Calculated properties

| formula | system | functional | remark | quadrupole coupling C_Q of ⁷¹Ga [MHz] |
|---|---|---|---|---|
| a-InGaZnO<sub>4</sub> (cooling rate 3 K/ps) | Ga atom (bonded to 4 O; 2.66 Å from the defect) at an O vacancy holding two H (charge 0; as two H on metals; the missing O was bonded to 1 In, 1 Ga and 1 Zn; nearest metals Zn at 2.1 Å, In at 2.1 Å, Zn at 2.7 Å, Ga at 3.0 Å and Ga at 3.1 Å) | LAK on r2SCAN geometries | such values missed their lab check; a learned potential made the glass | -19.0 |